Simulation summary

| Crystal | Case | Theory | Remark | Result |
|---|---|---|---|---|
| SiO2(101) (α-cristobalite, 4.9 single silanols/nm²) | band of the Si-O stretch of O bonded to Hf and Si (mixed with the Hf-O stretch of O bonded to Hf and Si; one mode per cell) at the reacting site before the step O-Hf(C5H5)2Cl* + H2O → O-Hf(C5H5)2(OH)* + HCl (earlier: HfCp2Cl2 binds at O-H and loses Cl as HCl), lateral cell size 1.6 nm² | r2SCAN+rVV10 | not checked against measurements | infrared intensity I⊥ (per cell, field perpendicular to the surface plane) 440 km/mol |
| Si(110) slab with H atoms on the remaining surface sites | band of the antisymmetric Ga-C stretch of CH3 bonded to Ga (one mode per cell) at the reacting site after the step Ga(CH3)3(g) → Ga(CH3)2* + CH3* (at two bonded surface atoms (bare Si and bare Si)), lateral cell size 1.3 nm² | DFT-PBEsol | not checked against measurements; the product may have lower forms; rough, from few k-points | per-cell infrared absorption intensity summed over x and y in the surface plane 53 km/mol |